perovskite-phase BaTiO3 with Sn occupying 4 of the Ti sites in 8 formula units (one quasi-random cell, stress-free, space group Cc, pseudocubic axes a ≤ b ≤ c, single domain at 0 K and fixed strain) was studied in DFT-PBEsol (remark: the same calculation in r2SCAN+rVV10 missed its lab check; the cell is polar, so this may be a frozen ferroelectric's response), where its average static dielectric constant equals 31.2, its zero-frequency relative permittivity along a equals 32.6, its ε_b(0) equals 30.5 and its c-axis static dielectric constant equals 30.5.

Within DFT-r2SCAN, yttrium and niobium co-doped tetragonal-phase ZrO2 (P42/nmc), at 6.25% and 6.25% of cation sites, respectively (stress-free, Zr28Y2Nb2O64 SQS supercell, one configuration) (remark: the same calculation in r2SCAN+rVV10 missed its lab check) is found to have a mean strain-clamped static permittivity, electronic plus ionic of 48.6, a smallest principal value of ε_r^S (static) of 19.9, a middle eigenvalue of the static dielectric tensor at fixed strain of 60.0 and a greatest principal value of the static relative permittivity tensor at zero strain change of 66.0.

perovskite-phase SrTiO3 with Ca occupying 4 of the Sr sites in 8 formula units (one quasi-random cell, (001) film clamped to the lattice of SrRuO3, space group Pm, pseudocubic axes a ≤ b, single domain at 0 K and fixed strain) was studied in DFT-PBEsol (remark: the same calculation in r2SCAN+rVV10 missed its lab check; the perovskite cell's tilts and polarity may come from its cation order; for one orientation of the dopants; the cell is polar, so this may be a frozen ferroelectric's response; omits the quantum motion that keeps real SrTiO3 non-polar), where its average static dielectric constant equals 83.0, its static out-of-plane permittivity equals 96.9, its zero-frequency relative permittivity along a equals 39.8, its ε_b(0) equals 112 and its c-axis static dielectric constant equals 96.9.

Ta,N-codoped polar orthorhombic Hf0.5Zr0.5O2 (Pca2₁) with Ta on 3.12% of cation sites and N on 1.56% of anion sites (stress-free, Zr16Hf15TaO63N SQS supercell, one configuration) was studied in DFT-PBEsol, where its mean strain-clamped static permittivity, electronic plus ionic equals 24.7, its clamped static relative permittivity along a (long axis) equals 21.5, its ε_22^S (static) equals 27.1 and its static dielectric tensor component ε_33 at fixed strain, with 3 along the polar axis c equals 25.4.

Within DFT-PBEsol, polar orthorhombic (Pca21) ZrO2 with La on 6.25% of the cation sites and H on 3.12% of the anion sites (stress-free, one quasi-random Zr30La2O62H2 cell) is found to have a mean strain-clamped static permittivity, electronic plus ionic of 26.5, a clamped static relative permittivity along a (long axis) of 22.6, an ε_22^S (static) of 28.6 and a static dielectric tensor component ε_33 at fixed strain, with 3 along the polar axis c of 28.3.

P21/c ZrO2 with 6.25% Al on the cation sublattice, 1.56% compensating vacancies on the O sublattice and sequential dopant filling of adjacent (010) cation planes (indexed in the polar cell) (Zr30Al2O63 periodic cell, no epitaxial constraint, relaxed lattice) was studied in DFT-HSE06, where its mean strain-clamped static permittivity, electronic plus ionic equals 18.9, its smallest principal value of ε_r^S (static) equals 16.5, its middle eigenvalue of the static dielectric tensor at fixed strain equals 19.4 and its greatest principal value of the static relative permittivity tensor at zero strain change equals 20.9.

aluminum and tantalum co-doped tetragonal-phase ZrO2 (P42/nmc), at 6.25% and 6.25% of cation sites, respectively (stress-free, Zr28Al2Ta2O64 SQS supercell, one configuration) was studied in r2SCAN+rVV10 (remark: this method missed its lab check; the tetragonal cell is distorted, and is tetragonal only on average; the cell is held, and may deform if free; functionals disagree widely), where its mean strain-clamped static permittivity, electronic plus ionic equals 50.5, its smallest principal value of ε_r^S (static) equals 18.0, its middle eigenvalue of the static dielectric tensor at fixed strain equals 48.6 and its greatest principal value of the static relative permittivity tensor at zero strain change equals 84.8.

Within DFT (LDA), a (101) superlattice of rutile TiO2 and HfO2 (1 and 1 cation planes in turn, stress-free, space group Pc, the ideal rutile cell's axes, single domain at 0 K and fixed strain) (remark: the same calculation in r2SCAN+rVV10 missed its lab check; the cell is polar, so this may be a frozen ferroelectric's response; undoped rutile TiO2 comes out much too soft) is found to have an average static dielectric constant of 51.6, a static dielectric constant perpendicular to the layers of 50.2, a zero-frequency relative permittivity along a of 45.8, an ε_b(0) of 56.6 and a c-axis static dielectric constant of 52.3.